Calculated properties

Calculations on the P_Si–Y_Zr center in O4SiZr (I41/amd, tetragonal) (charge +1, spin 1/2, about Cs symmetry, nucleus: P with 4 O at 1.53 to 1.54 Å, part of the defect, 5.29 Å from the atom with the most spin) with hybrid DFT (HSE06) (remark: the isotropic part lacks core polarization) yield a weakest principal phosphorus-31 hyperfine coupling of -0.23 MHz, a median-magnitude eigenvalue of A(³¹P) of -0.24 MHz and a strongest principal phosphorus-31 hyperfine coupling of 0.25 MHz. Calculations on Si on In's site next to a vacancy of In in zinc-blende InP (F-43m) (charge -1, spin 1/2, about C1 symmetry, nucleus: P with 3 In at 2.51 to 2.53 Å, 3.95 Å from the atom with the most spin) with hybrid DFT (HSE06) (remark: the isotropic part lacks core polarization) yield a weakest principal phosphorus-31 hyperfine coupling of 61.0 MHz, a median-magnitude eigenvalue of A(³¹P) of 61.6 MHz and a strongest principal phosphorus-31 hyperfine coupling of 85.7 MHz. Calculations on the P_Si–F_i center in 4H-CSi (4H polytype, charge +1, spin 1/2, on the quasi-cubic site of Si, about C1 symmetry, nucleus: P with 4 C at 1.77 to 1.84 Å, part of the defect, 1.77 Å from the atom with the most spin) with hybrid DFT (HSE06) (remark: this charge is never the stable one; the isotropic part lacks core polarization) yield a weakest principal phosphorus-31 hyperfine coupling of -24.0 MHz, a median-magnitude eigenvalue of A(³¹P) of -24.5 MHz and a strongest principal phosphorus-31 hyperfine coupling of -33.8 MHz.